Calculated properties

[scalar-relativistic r2SCAN] an isolated pair of neutral F and Rb atoms, lowest electronic state found, spin-unrestricted: net number of unpaired spins (1.6 Å apart) = 0.00, net number of unpaired spins (1.8 Å apart) = 0.00
[HSE06 on r2SCAN geometries] amorphous ternary oxide containing indium and gallium in a mole ratio of 1 to 1, Ga atom (bonded to 4 O; 3.16 Å from the defect) at interstitial H (charge +1; as a hydroxyl; nearest metals In at 2.6 Å, Ga at 2.8 Å, In at 2.8 Å, Ga at 3.0 Å and Ga at 3.0 Å) (remark: such values missed their lab check; a learned potential made the glass): quadrupole coupling C_Q of ⁷¹Ga = 20.4 MHz
[LC-ωPBE-D3(BJ)/SMD//B3LYP-D4] aqueous cleavage of the Y-O bond of Y(OH)2(H2O)-OSi(OH)3 (a cluster model of a silicate of Y) by acid hydrolysis with H3O⁺, hydrolysis reaction, 3 additional explicit waters, etchant concentration 1 mol/L (remark: this method missed its lab check; the change with temperature is unreliable; the metal has fewer neighbors than in many solids, so may react far more easily than its film; the metal may hold too few waters; ωB97M-V's barriers on metals are below measured ones; forms with a further bridge, which can be much lower, were left out): log10 of the Eyring rate per bond in s⁻¹ (80 °C, 1 mol/L of etchant) = 7.6, log10 of the Eyring rate per bond in s⁻¹ (160 °C, 1 mol/L of etchant) = 8.4
[ωB97M-V//r2SCAN+rVV10] clean AlN(0001) with a 2×2 Al-adatom reconstruction, reaction GeH4(g) → GeH3* + H* (dissociative adsorption; GeH3 goes to the Al rest atom and H to the Al adatom) at an adatom and the nearest rest atom (bare Al and bare Al), surface supercell of 1.00 nm² (remark: not checked against measurements; one fragment hasn't reached its own site; other bonds change too; the product isn't quite the equation's): reaction energy (from the separated reactants to the product) = -1.64 eV
[ωB97M-V without VV10//ωB97X-D3(BJ)] gaseous MgCl(OEt), name: chloro(ethoxo)magnesium (remark: not checked against measurements): mean static electronic polarizability = 9.68 Å³
[DFT (LDA)] wurtzite AlN containing 33.3 at.% gadolinium relative to total cations, (0001) growth plane, +2% biaxial strain, one quasi-random Al32Gd16N48 simulation cell, free of domain walls (remark: not checked against measurements): piezoelectric constant e33 = 2.38 C/m², piezoelectric constant e31 = -0.71 C/m², piezoelectric constant e15 = -0.32 C/m², piezoelectric constant e31,f of a clamped film = -2.02 C/m²
[DFT (r2SCAN)] Pca2₁ ZrO2 with Y on 3.12% and Nb on 3.12% of the cation sites, stress-free, one Zr30YNbO64 SQS, homogeneous ferroelectric reversal along the tetragonal-mediated path (remark: the same calculation in r2SCAN+rVV10 missed its lab check; real films switch at far lower fields): intrinsic coercive field from the path's steepest slope (forward) = 9.4 MV/cm, intrinsic coercive field from the path's steepest slope (backward) = 9.3 MV/cm
[DFT-PBEsol] GaN held in the flat h-BN-type structure with 25% cation substitution by scandium arranged as complete [0001] columns, Ga36Sc12N48 cell at its equilibrium lattice parameters: lattice constant a = 3.419 Å, lattice constant c = 4.561 Å
[hybrid DFT (HSE06)] germanium (Ge), Va_Ge defect, at the measured lattice, charge -2, spin 1, about C3v symmetry, nucleus: Ge with 4 Ge at 2.46 to 2.52 Å, 4.44 Å from the atom with the most spin, mean of 3 alike (remark: the ground state is unsure; probably depends on the cell's size; sensitive to the k-mesh; the isotropic part lacks core polarization): principal ⁷³Ge hyperfine value (smallest in size) = -2.93 MHz, principal ⁷³Ge hyperfine value (middle in size) = -2.99 MHz, principal ⁷³Ge hyperfine value (largest in size) = -4.54 MHz
[rev-vdW-DF2] 6-atom Ag cluster on the clean buckled-dimer Si(100)-p(2×2) surface, most favorable adsorption geometry found, cluster unreacted with the surface (remark: the same calculation in r2SCAN+rVV10 missed its lab check): energy per atom relative to the bulk metal = 0.14 eV, binding energy per atom against free atoms (positive if bound) = 2.62 eV, energy to split into adsorbed clusters of 4 and 2 atoms = 0.42 eV, energy to split into adsorbed clusters of 3 and 3 atoms = 0.90 eV
[r2SCAN with semicore states] melt-quenched amorphous InGaZnO4 (quench rate 3 K/ps), Ga atom (bonded to 5 O at 1.85 to 2.22 Å), quenched sample no. 2, free of defects (remark: such values missed their lab check; a learned potential made the glass): quadrupole coupling C_Q of ⁷¹Ga = -19.4 MHz
[ωB97M(2)//PBE0-D3(BJ)] gas-phase reaction HfEt4 + NH3 → HfEt3(NH2) + C2H6 (remark: not checked against measurements; the barrier from the reactants' complex may be much higher): activation enthalpy at 298 K (one step, from separated reactants) = 22.1 kJ/mol